DFT results

Q: What does r2SCAN+U give for Mg7Co2O9 (Fm-3m) (species: O2)?
A: The reaction energy for O2 evolution is 5.00 eV per molecule and the first-step weight loss due to O2 release is 7.4 %.

Q: What does r2SCAN give for Nd3AcCu4O12 (Im-3) (remark: the crystal is unstable)?
A: The reaction energy for O2 evolution is -1.64 eV per molecule.

Task: estimate the r2SCAN+U result for Sn4W4O17 (P1) (remark: the crystal is unstable).
Answer: reaction energy for O2 evolution 2.65 eV per molecule

Task: estimate the r2SCAN+U result for YBi11W4Te4O42 (P1) (remark: the crystal is unstable).
Answer: reaction energy for O2 evolution 0.88 eV per molecule

Task: estimate the r2SCAN result for K3PtO4 (C2/m) (remark: the crystal is unstable).
Answer: reaction energy for O2 evolution -0.66 eV per molecule

Task: estimate the r2SCAN result for NaCu3Mn4O12 (Im-3) (remark: the crystal is unstable).
Answer: reaction energy for O2 evolution -0.84 eV per molecule

Q: What does r2SCAN+U give for WTeO6 (R-3) (remark: the crystal is unstable)?
A: The reaction energy for O2 evolution is 0.58 eV per molecule.

Q: What does r2SCAN give for K2BiPaO6 (P4/mmm) (remark: the crystal is unstable)?
A: The reaction energy for O2 evolution is 0.98 eV per molecule.

Task: estimate the r2SCAN+U result for Rb8MnW3O16 (Pm) (remark: the crystal is unstable).
Answer: reaction energy for O2 evolution 0.00 eV per molecule

Task: estimate the r2SCAN+U result for W2Sb4O13 (P1) (remark: the crystal is unstable).
Answer: reaction energy for O2 evolution 0.71 eV per molecule

Q: What does r2SCANh give for Bi4W2TeO15 (C2/c) (species: O2, start: crystal) (remark: the crystal is unstable)?
A: The reaction energy for O2 evolution is 1.20 eV per molecule.